## bare Al(111) surface, ordered monolayer of the carboxylic acid C12H22O2 (R-COOH → RCOO* + ½ H2, R = undec-10-enyl), 3.63 × 10¹⁴ molecules/cm², 1 per cell
optB88-vdW on rev-vdW-DF2 geometries results
remark: not checked against measurements; noisy by about 0.05 eV
bare-surface work function Φ<sub>0</sub>: 4.23 eV